We ran r2SCAN meta-GGA on an O atom (bonded to 2 In and 1 Ga; 2.44 Å from the defect) at interstitial H (charge +1; as a hydroxyl; nearest metals Ga at 2.4 Å, Ga at 2.5 Å, Ga at 3.2 Å, Ga at 3.2 Å and In at 3.5 Å) in amorphous InGaZnO_x (In/Ga/Zn molar ratio 2/3/1) (remark: such values missed their lab check; a learned potential made the glass; includes a lasting rearrangement of the glass) and found that its ¹⁷O quadrupolar coupling constant C_Q is 6.62 MHz and its EFG asymmetry parameter η is 0.43. We ran r2SCAN+rVV10 on the reaction ZnEt* → Zn* + Et* (further dissociation; following ZnEt2 → ZnEt* + Et*; the grafted Zn is bonded to three Al of the surface) on bare Al(111) (1.10 nm² cell) and found that its ΔZPE‡ is -0.04 eV and its zero-point energy correction to the reaction energy is -0.02 eV. When a S_C-C_i pair in C (Fd-3m) (lowest-energy structure taken separately for each charge) is calculated with DD-r2SCAN, the minimum principal component of the elastic dipole tensor, charge state +1, Fermi level at the valence band maximum (positive for expansion) is 25.3 eV, the elastic dipole tensor, middle principal component, q = +1, E_F at VBM, positive if the defect expands the lattice is 44.8 eV and the highest elastic dipole principal value for the defect with charge +1, Fermi level at the top of the valence band (expansion positive) is 76.8 eV. We ran rev-vdW-DF2//r2SCAN+rVV10 on the reaction O-H* + SiH3(NiPr2) → O-SiH3* + HNiPr2 (first ligand exchange) on OH-covered wurtzite ZnO(0001) with 5.6 bridging OH groups per nm² (1.08 nm² supercell) (remark: r2SCAN+rVV10 missed its lab check on barriers; a barrierless path may exist; a higher saddle may lie on the way; other bonds change too; the polar slab has an unscreened field) and found that its transition-state energy relative to the adsorbed state is 0.15 eV. When the aqueous cleavage of the Si-H bond of SiH2(NH2)-H (a cluster model of hydrogen-rich nitride or polysilazane) by HF (second alternative to the lowest reaction path found, via an associative mechanism, 3 extra explicit waters, c(etchant) = 1 mol/L) is calculated with ωB97M-V/SMD//B3LYP-D4 (remark: this method missed its lab check), the Gibbs free energy barrier at 25 °C (largest rise from the reactants or any preceding minimum) is 117.0 kJ mol⁻¹. We ran rev-vdW-DF2 on the reaction Cu(hfac)(vtms)(g) + 2 Al(C2H5)3(g) → CuAl2(s) + vtms(g) + 3/5 CHCCHCCF2(g) + 6 C2H4(g) + 2 CO(g) + 1/2 H2(g) + 24/5 HF(g) (hfac: hexafluoroacetylacetonate, vtms: vinyltrimethylsilane, SiC5H12) (remark: this method missed its lab check, putting depositions too far uphill) and found that its ZPE-uncorrected reaction energy (electronic energies only) is 7.26 eV, its ΔG at 200 °C with each gas at 1 bar is -1.98 eV, its ΔG at 300 °C with each gas at 1 bar is -3.73 eV and its ΔG at 400 °C with each gas at 1 bar is -5.46 eV. We ran r2SCAN meta-GGA on C interstitial migration in WN (Pm-3m) (pathway passes through substitutional C on the N site, with the N atom kicked out) (remark: not checked against measurements; a lower path may have been missed; reaching this path from the most stable site may cost more) and found that its classical energy barrier to three-dimensional migration (no ZPE) is 5.69 eV and its migration energy for three-dimensional diffusion including zero-point energy is 5.68 eV. When an O atom (bonded to 1 In and 2 Ga; 2.79 Å from the defect) at interstitial H (charge +1; as a hydroxyl; nearest metals Ga at 2.4 Å, Ga at 2.4 Å, In at 2.8 Å, In at 2.9 Å and Ga at 3.0 Å) in amorphous In-Ga mixed oxide with a molar In-to-Ga ratio of 1:1 is calculated with r2SCAN meta-GGA (remark: such values missed their lab check; a learned potential made the glass; includes a lasting rearrangement of the glass), the ¹⁷O quadrupolar coupling constant C_Q is -4.35 MHz and the EFG asymmetry parameter η is 0.45. We ran r2SCAN ΔSCF on r2SCAN+rVV10 geometries on a C atom (bonded to 3 H and C; one of 2 alike) of intact adsorbed iPrOH on bare Ru(0001) surface (coverage 0.99 × 10¹⁴ cm⁻²) (remark: not checked against measurements) and found that its core-level C 1s binding-energy shift (relative to C bonded to 3 H and C in gaseous iPrOH, a mean over 2 such atoms, after adding the adsorbate-free surface's work function) is -0.95 eV, its initial-state part of the C 1s shift (relative to C bonded to 3 H and C in gaseous iPrOH, a mean over 2 such atoms, after adding the adsorbate-free surface's work function) is 1.32 eV and its final-state (screening) part of the C 1s shift (relative to C bonded to 3 H and C in gaseous iPrOH, a mean over 2 such atoms, after adding the adsorbate-free surface's work function) is -2.27 eV. We ran HSE06 at r2SCAN's lattice on an O_N-Zr_Al pair in wurtzite AlN (P63mc) (q = -2, point group C1) and found that its ⟨d(O–Al)⟩ over 2 Al neighbors of the defect O is 1.821 Å. When the adsorbed product of the step SiH2Cl2 → SiH2Cl* + Cl* on bare Cu(110) (coverage 0.93 per nm²) is calculated with r2SCAN on r2SCAN+rVV10 geometries (remark: the product may have lower forms), the electron work function (EWF) with adsorbate is 4.95 eV. We ran HSE06 on r2SCAN geometries on a Ga atom (bonded to 4 O; 3.56 Å from the defect) at interstitial H (charge +1; as a hydroxyl; nearest metals Zn at 2.4 Å, In at 2.7 Å, In at 2.7 Å, In at 2.8 Å and Zn at 2.9 Å) in amorphous InGaZnO_x (In/Ga/Zn molar ratio 2/1/2) (remark: such values missed their lab check; a learned potential made the glass) and found that its ⁷¹Ga quadrupole coupling constant (C_Q) is 13.0 MHz.